Calculated properties

crystal, space group, case, functional, remark, result
C2NbSi, P-4m2, -, PBEsol, -, DOS within ~0.2 eV of E_F 0.648 states/eV per atom; average band velocity magnitude at E_F 3.405 10⁵ m/s
CuCrAsI, R3m, "+3% biaxial strain in the (0001) plane, other dimensions held", PBE, -, DOS within ~0.2 eV of E_F 0.297 states/eV per atom; average band velocity magnitude at E_F 2.326 10⁵ m/s; degree of spin polarisation around E_F 99.59 %; largest atomic spin magnetic moment 3.222 μB; strain energy 11.60 meV per atom; mean in-plane normal stress in the tension-positive convention 2.572 GPa
CdSiAs2 (cadmium silicon diarsenide), R3m, ε_biax = +1.2% in the (0001) plane, PBEsol, -, DOS within ~0.2 eV of E_F 0.279 states/eV per atom; strain energy 2.240 meV per atom; mean in-plane normal stress in the tension-positive convention 1.258 GPa
Co3Cu, P-6m2, +3.38% shear deformation between [1-100] and [0001], PBE, -, DOS within ~0.2 eV of E_F 1.019 states/eV per atom; average band velocity magnitude at E_F 2.753 10⁵ m/s; degree of spin polarisation around E_F -69.28 %; largest atomic spin magnetic moment 1.729 μB; strain energy 2.727 meV per atom
In6SiS, P-6m2, -, PBEsol, -, DOS within ~0.2 eV of E_F 0.394 states/eV per atom
YN (yttrium(III) nitride), Fm-3m, cell parameters taken from ScN, PBE, doubtful, DOS within ~0.2 eV of E_F 0.041 states/eV per atom
CoGeV, P6_3/mmc, cell parameters taken from MnCoGe, r2SCAN, -, DOS within ~0.2 eV of E_F 0.866 states/eV per atom; degree of spin polarisation around E_F 16.71 %; largest atomic spin magnetic moment 0.473 μB
PdPtSi2, P2_1/m, "(010) biaxial strain, ε_∥ = -3%, ε_⊥ = 0", PBEsol, -, DOS within ~0.2 eV of E_F 0.204 states/eV per atom; strain energy 35.99 meV per atom; mean in-plane normal stress in the tension-positive convention -14.11 GPa
Ni2SbZr, P6_3/mmc, -, r2SCAN, -, DOS within ~0.2 eV of E_F 0.699 states/eV per atom
BaCaIr2O6, P4/mmm, at 3 GPa, optB88-vdW, -, DOS within ~0.2 eV of E_F 0.546 states/eV per atom
CdPSbZn2, P4mm, -, PBEsol, -, DOS within ~0.2 eV of E_F 0.365 states/eV per atom
C5MoTa4, R-3m, -, BLYP, -, DOS within ~0.2 eV of E_F 0.366 states/eV per atom